Na on Mo's site in free-standing monolayer 2H-MoS2 was studied in HSE06 (remark: a charge is only barely stable; such values missed their lab check), where its (2-/-) charge transition level above the VBM equals 2.20 eV, its (2-/-) charge transition level below the CBM equals 0.02 eV and its ε(-1/-2) − E_vac equals -4.17 eV.
The point defect Ag_Al in alpha-aluminum oxide (ground-state configuration in each charge state) was studied in DD-r²SCAN (remark: not checked against measurements), where its (-/0) charge transition level above the VBM equals 3.87 eV, its pressure coefficient of the (0/-1) transition level relative to the valence band maximum equals 17 meV/GPa and its pressure coefficient of E_C − ε(0/-1) equals 33 meV/GPa.
Au on Hf's site in monoclinic HfO2 in P21/c (net spin 0 μB at charge +1 and 1 μB at charge 0, in a metastable form at charge 0) was studied in r2SCAN (remark: one charge is never the lowest (negative U); this method missed its lab check), where its (0/+) charge transition level above the VBM equals 1.08 eV and its (0/+) charge transition level below the CBM equals 3.50 eV.
The point defect C_O in ferroelectric lithium tantalate was studied in DD-RSH-CAM, where its (2-/4+) charge transition level above the VBM equals 4.37 eV and its (2-/4+) charge transition level below the CBM equals 2.25 eV.